We ran PBEsol on NaLiMg$_{2}$F$_{6}$ (Amm2) and found that its theoretical density is 3.054 g/cm^3, its average nearest-neighbor distance is 2.010 Å, its a-axis length is 7.289 Å, its unit-cell parameter b is 2.960 Å, its length of lattice vector c is 9.705 Å and its average distance between Na and its 8 nearest neighbours is 2.400 Å.